- Ir grain-boundary diffusion in fcc Rh along the Σ5 (310)[001] symmetric tilt boundary: r2SCAN meta-GGA (remark: this method missed its lab check) segregation energy, E_seg, with respect to the most stable bulk site in Rh (negative for attraction) -0.05 eV